First-principles data

| Crystal | Space group | System | Functional | Remark | Result |
|---|---|---|---|---|---|
| SnMgSe2 | P4mm | at 4 GPa | LAK | doubtful | density of states within about 0.4 eV of the Fermi energy 0.107 states/eV per atom |
| SrCuTiO4 | I4mm, no. 107 | - | SevenNet-0 (machine-learned potential) | without LO-TO splitting | highest-frequency Γ mode without LO–TO splitting 715 1/cm |
| Zr3P2S3 | P-62m, no. 189 | -1% [0001] uniaxial strain | LAK | - | calculated band gap 0.00 eV |
| MgZn5O6 | P3m1, no. 156 | (10-10) plane strained biaxially by -3% | PET-OMAD-S (machine-learned potential) | - | E_strain 11.49 meV/atom; average of the two in-plane principal stresses (tension taken as positive) -5.101 GPa |
| CdSn2GeO4 | Cm, no. 8 | - | optB88-vdW | - | cell volume per atom 16.9 Å^3/atom |
| RuCo5 | P2/m, no. 10 | +0.5% [010] uniaxial strain | PBE | - | cell volume per atom 11.5 Å^3/atom |
| TiSSe | P-3m1 | - | r²SCAN+SOC | - | Fermi-level density of states 0.165 states/eV per atom |
| Ca5Fe2As6 | Pbam | - | PBE | - | magnetization M 0.00 μB per atom |